Computed values

| crystal | symmetry | functional | calculated bandgap energy [eV] |
|---|---|---|---|
| Cr2SiO5 | I41/amd | HSE06 | 4.65 |